Simulation summary

Q: What does B2GP-PLYP-D3(BJ)//ωB97X-D3(BJ) give for gaseous Ta(CF3)Cl4 (name: tetrachloro(trifluoromethyl)tantalum) (remark: not checked against measurements)?
A: The vertical ionization energy is 10.92 eV, the adiabatic ionization energy (AIE) is 9.05 eV, the vertical electron affinity (VEA) is 2.18 eV, the adiabatic EA is 2.66 eV and the VDE of the anion is 3.09 eV.

Task: estimate the PW6B95-D3(BJ)//ωB97X-D3(BJ) result for the gas-phase silylation Ti(N(CH3)2)2Cl2 + SiH4 → Ti(N(CH3)2)(SiH3)Cl2 + HN(CH3)2 (remark: not checked against measurements).
Answer: Δ‡H at 298 K (singlet PES, referenced to separated reactants) 137.6 kJ mol⁻¹

Task: estimate the HSE06-D3(BJ)//r2SCAN+rVV10 result for the reaction BH3(g) → BH2* + H* (dissociative adsorption; BH2 goes to the Ge atom and H to the Si atom) at the two atoms of one dimer (bare Si and bare Ge) on clean Si(001)-2x1 (2.36 nm² simulation cell) (remark: r2SCAN+rVV10 missed its lab check on barriers).
Answer: forward reaction barrier from the adsorbed state 0.11 eV and saddle-point energy relative to the separated reactants -1.69 eV

Q: What does r2SCAN+rVV10 give for HfCl4 adsorbed on a full inhibitor layer of butylamine (bound by BuNH2 → C4H10N* + ½ H2; 2.5 per nm²), less one molecule per cell, on clean Ru(0001) (1.57 nm² periodic slab model)?
A: The closest approach of the molecule's Cl to any surface Ru atom is 2.55 Å, the closest approach of the molecule's Hf to any surface Ru atom is 2.45 Å, the elevation of the precursor's Hf above the highest non-hydrogen atom of the undisturbed layer is -2.0 Å and the net molecular charge in the adsorbed state (Bader partitioning) is -0.58 e.

Q: What does GGA-PBEsol give for the 180° domain wall on (11-20) in wurtzite MgSe (the armchair inversion boundary) (remark: not checked against measurements)?
A: The γ_DW is 85.8 mJ/m², the barrier to domain-wall propagation by one step, whole wall moving together is 87.4 mJ/m² and the ΔP across the domain wall is 99.9 μC/cm2.

Task: estimate the one-shot HSE06 on r2SCAN+rVV10 orbitals and geometries result for a substrate-free HfO2 film 8 cation layers thick, cut parallel to the (011) plane of the monoclinic P21/c crystal (1 substitutional (NH)_O per 37 Å² of each surface) (remark: this method missed its lab check; sensitive to the arrangement of H; the k-mesh can miss a band edge).
Answer: mean bulk-based ionization potential (IP) of the top and bottom surfaces 7.14 eV

Task: estimate the transition-state theory on r2SCAN+rVV10 result for the reaction Cl* + BuSH → SBu* + HCl (BuSH = butanethiol) on β-Si3N4(0001) surface with 6.0 Cl atoms and 6.0 NH groups per nm² (1.50 nm² supercell, gas pressure 10 Pa) (remark: this method missed its lab check on sticking probabilities).
Answer: base-10 logarithm of the per-site net rate in s⁻¹ at 150 °C, assuming no competing reactions -20.7, base-10 logarithm of the per-site net rate in s⁻¹ at 250 °C, assuming no competing reactions -17.0, base-10 logarithm of the per-site net rate in s⁻¹ at 350 °C, assuming no competing reactions -14.5 and base-10 logarithm of the per-site net rate in s⁻¹ at 450 °C, assuming no competing reactions -12.7

Task: estimate the r2SCAN+rVV10 result for the reaction GaCl3(g) + H* → GaCl2* + HCl(g) (exchange with a surface group; the two bonds swap partners) at a surface Si atom on Si(001)-(2×1)-H surface (2.36 nm² simulation cell) (remark: not checked against measurements).
Answer: E_ads before reaction (negative = bound) -0.66 eV, ΔE_rxn from the separated reactants to the separated products 0.21 eV, reaction energy excluding product desorption (separated reactants to adsorbed products) -0.19 eV and product desorption energy 0.39 eV

Task: estimate the r²SCAN result for Si at the Σ5 (310)[001] symmetric tilt grain boundary in fcc Al (substituting for Al 1.8 Å from the boundary plane, one solute atom per 1.01 nm²) (remark: this method missed its lab check).
Answer: solute segregation energy, referenced to a substitutional site in bulk Al (negative values favour segregation) -0.17 eV

Task: estimate the HSE06 on r2SCAN geometries result for an O atom (bonded to 3 Ga; 3.00 Å from the defect) at an O vacancy (charge +2; the missing O was bonded to 3 Ga; nearest metals Ga at 2.4 Å, Ga at 2.4 Å, Ga at 3.0 Å, Ga at 3.2 Å and Ga at 3.5 Å) in a-Ga2O3 (remark: such values missed their lab check; a learned potential made the glass; includes a lasting rearrangement of the glass).
Answer: NQCC C_Q for ¹⁷O 4.87 MHz

Task: estimate the PBEsol on r2SCAN+rVV10 geometries result for a slab model of the orthorhombic Pca21 Hf0.5Zr0.5O2 (011) surface (free-standing, 8 cation layers) (polar along c, Hf and Zr ordered in alternate layers, after adsorption of 1 H2O on each face of the 37 Å² cell) (remark: not checked against measurements; it may have no barrier to the lower form; sensitive to the arrangement of H; only metastable).
Answer: ΔE_vac (P+ surface minus P− surface) -1.83 eV

Task: estimate the LAK on r2SCAN geometries result for an O atom (bonded to 3 In and 1 Zn at 1.94 to 2.27 Å) in amorphous In-Ga-Zn oxide (In:Ga:Zn = 4:1:1) (defect-free, quenched sample 4) (remark: such values missed their lab check; a learned potential made the glass).
Answer: NQCC C_Q for ¹⁷O 2.10 MHz

Task: estimate the ωB97M-V//ωB97X-D3(BJ) result for gaseous MoCp(allyl)(CO)2 (name: (allyl)dicarbonyl(cyclopentadienyl)molybdenum).
Answer: Mo 4d character of the vertically ionized orbital 64 %, C 2p character of the vertically ionized orbital 16 %, O 2p character of the vertically ionized orbital 14 % and root-mean-square radius of the orbital emptied on vertical ionisation 1.8 Å

Task: estimate the LAK + Landauer transport result for the Ti/Cu interphase boundary with (0001)_hcp and (111)_fcc contact planes (layers listed bottom to top, 3:4 commensurate supercell, up to 0.3% strain, close-packed directions misaligned by 30° between successive crystals) (remark: the same calculation in r2SCAN missed its lab check; an idealized interface; may not be converged).
Answer: resistance-area product 5.12 fΩ m², mean electron reflectivity seen from the lower Ti 76.0 %, R̄ (incident from top Cu) 85.8 % and Landauer conductance per unit area 0.1581 ×10¹⁵ S/m²

Q: What does RPBE//rev-vdW-DF2 give for CCHCHCCCHO* → CCHCHCCCO* + H* on Rh(211) (remark: not checked against measurements)?
A: The energy of reaction with all species adsorbed separately is 0.14 eV.

Task: estimate the HSE06 on r2SCAN geometries result for the F-43m InP host with germanium incorporated at 3.7% of the indium lattice positions (7.3×10²⁰ cm⁻³) (periodic impurity array (q = 0), undoped r2SCAN+rVV10 latt. params., w/o SOC) (remark: not checked against measurements; one dopant per cell can't show mixed charge states).
Answer: no. of mobile electrons per dopant atom 1

Task: estimate the PBEsol on r2SCAN+rVV10 geometries result for an unsupported w-ZnO(0001) film (P6_3mc, 2 cation layers) ((2×2) surface cell, OH⁻ on the positive face and H⁺ on the negative face, 2 of each added per 36 Å²) (remark: not checked against measurements; rough, as the bare film leaves this phase).
Answer: adsorption energy ΔE_ads of H2O on the bare slab, normalized per pair of surface charges added (negative if stabilizing) -0.584 eV

Task: estimate the ωB97X-D3(BJ) result for gaseous RhCp2 (name: bis(cyclopentadienyl)rhodium).
Answer: Rh partial atomic charge (Hirshfeld) 0.31 e, Hirshfeld fragment charge of each Cp -0.15 e, Hirshfeld atomic spin population of rhodium 0.63 and Hirshfeld spin population on each cyclopentadienyl ligand 0.19

Q: What does transition-state theory on PBE0-D3(BJ) give for the gas-phase reaction Si(nPr)Cl3 + HF → SiFCl3 + C3H8 (remark: not checked against measurements; the barrier from the reactants' complex may be much higher)?
A: The log10 of the effective first-order rate constant in s⁻¹ for 100 Pa of coreactant at 200 °C is -15.6, the log10 of the effective first-order rate constant in s⁻¹ for 100 Pa of coreactant at 300 °C is -12.5 and the log10 of the effective first-order rate constant in s⁻¹ for 100 Pa of coreactant at 400 °C is -10.3.

Q: What does transition-state theory on PBE0-D3(BJ)//ωB97M-V give for the gas-phase reaction BH2(vinyl) → BH3 + C2H2 (remark: not checked against measurements; the saddle lies below the separated products)?
A: The log10(k∞/s⁻¹) at 200 °C is -8.8, the log10(k∞/s⁻¹) at 300 °C is -4.4 and the log10(k∞/s⁻¹) at 400 °C is -1.3.

Q: What does rev-vdW-DF2 give for Ru(acac)(CO)2 adsorbed on Al-terminated RuAl(100) (acac: acetylacetonate)?
A: The nearest-neighbour Ru_ads–Al_surf distance is 2.55 Å, the shortest bond from adsorbate Ru to surface Ru is 3.03 Å, the nearest-neighbour O_ads–Al_surf distance is 1.79 Å, the longest ruthenium-carbon bond length in the adsorbate is 2.25 Å, the largest C-C bond length inside the adsorbate is 1.52 Å and the Ru–O bond distance in the adsorbate is 2.30 Å.

Task: estimate the DD-PBE0 on HSE06 geometries result for Cu on In's site in bixbyite In2O3 (Ia-3) (charge 0, spin 1, on the In site with 6 O at a mean 2.18 Å, about S6 symmetry, nucleus: Cu with 6 O at 2.05 to 2.06 Å, part of the defect and with the most spin) (remark: transition-metal guests' couplings missed their lab check; the orbital term is left out, and may be large).
Answer: dipolar ⁶³Cu hyperfine coupling A_dip (A∥ = A_iso + 2A_dip) -20.5 MHz

Task: estimate the RPBE + transition-state theory with r2SCAN vibrations result for the Ir self-interstitial in IrSi (No. 62) (remark: the same calculation in r2SCAN missed its lab check on diffusion in compounds; the perfect crystal would probably distort at 0 K; a lower path may exist; the crystal distorts easily, so it may depend on the cell).
Answer: base-10 logarithm of the a-axis defect diffusivity in cm²/s at 300 °C -18.6

Task: estimate the HISS result for a vacant O site near the interface of orthorhombic-phase Hf0.5Zr0.5O2(100) on amorphous SiO2 (4.4 Å deep in the a-SiO2 layer measured from interface 1, bonded to 2 Si) (remark: one site in one model; a metastable level in HSE06; the same calculation in HSE06 missed its lab check).
Answer: Fermi energy, from the orthorhombic Hf0.5Zr0.5O2 VBM, at which charge states +1 and 0 are equally stable 4.99 eV

Task: estimate the binary-encounter-Bethe (BEB) theory on Hartree-Fock orbitals with an ωB97M-V threshold result for gaseous SiCl2(OMe2) (name: dichloro(dimethyl ether)silicon) (remark: not checked against measurements).
Answer: maximum of the total ionization cross section σ_ion(E) for electron collisions 16.4 Å² and energy of the electron-impact ionisation cross-section maximum 72 eV

Q: What does r2SCAN+rVV10//rev-vdW-DF2 give for Co(0001) with adsorbed CH3CH(CH3)OH (remark: the same calculation in rev-vdW-DF2 missed its lab check on binding energies)?
A: The free energy of adsorption with harmonic vibrational contributions at 200 °C and 10 Pa is 0.38 eV, the free energy of adsorption with harmonic vibrational contributions at 300 °C and 10 Pa is 0.63 eV and the free energy of adsorption with harmonic vibrational contributions at 400 °C and 10 Pa is 0.87 eV.

Q: What does HSE06 on r2SCAN+rVV10 geometries give for P42/nmc-phase HfO2 whose cation sites are 18.8% Y and whose O sites are 4.69% vacant, the vacancies compensating the dopant (stress-free, Hf26Y6O61 SQS supercell, one configuration) (remark: not checked against measurements; the tetragonal cell is distorted, and is tetragonal only on average; nearer to cubic than to tetragonal)?
A: The calculated bandgap energy (counting any defect levels) is 5.85 eV.

Task: estimate the r2SCAN ΔSCF on r2SCAN+rVV10 geometries result for an O atom (in a molecule with no bond to the surface; bonded to H and S; donating an H bond to O) of intact adsorbed MeSO3H on amorphous SiO2 with a surface OH density of 4.1 nm⁻² (θ = 0.69 nm⁻²) (remark: not checked against measurements; one small patch, and a learned potential made the glass; the surface is metastable, as it has a lower form).
Answer: core-level O 1s binding-energy shift (relative to O bonded to H and S in gaseous MeSO3H) -1.16 eV, initial-state part of the O 1s shift (relative to O bonded to H and S in gaseous MeSO3H) -0.17 eV and final-state (screening) part of the O 1s shift (relative to O bonded to H and S in gaseous MeSO3H) -0.99 eV

Q: What does transition-state theory on ωB97M-V//r2SCAN+rVV10 give for the reaction C4H10O3P* + H* → C4H10 + HO3P* at a full inhibitor layer of butylphosphonic acid (bound by BuPO3H2 + OH* → PC4H10O3* + H2O; 5.4 per nm²) on OH-terminated amorphous Al2O3 (7.2 OH nm⁻²) (1.11 nm² periodic slab model) (remark: r2SCAN+rVV10 missed its lab check on layers' densities and losses; a higher saddle may lie on the way; one patch of a glass that a learned potential made; other bonds change too; the slab has a lower form; with estimated vibrations)?
A: The lg(k_forward/s⁻¹) at 250 °C is -18.7.

Task: estimate the RPA+rSE@PBEsol//r2SCAN+rVV10 result for TiCl4 on the Ge(100)-(2×1):H surface, one H on every dimer atom (associative (non-dissociative) adsorption at 0.78 nm⁻²) (remark: not checked against measurements).
Answer: adsorbate binding energy E_b (more negative = stronger binding) -0.59 eV

Q: What does RPBE//rev-vdW-DF2 give for the reaction Ti(C6H6)* → Ti(cyclo[CCHCHCHCHCH])* + H* on N/Ti-terminated TiN(100) (remark: this method puts whole depositions too far uphill)?
A: The energy of reaction with all species adsorbed separately is 1.17 eV.

Task: estimate the r2SCAN with spin–orbit coupling result for Hf6CoBi2 (P-62m) (r2SCAN structure).
Answer: ballistic conductance per unit area across the (0001) plane 0.723 ×10¹⁵ S/m², ballistic conductance per unit area across the (10-10) plane 0.171 ×10¹⁵ S/m², ballistic conductance per unit area across the (11-20) plane 0.170 ×10¹⁵ S/m² and ballistic conductance per unit area across the (10-11) plane 0.642 ×10¹⁵ S/m²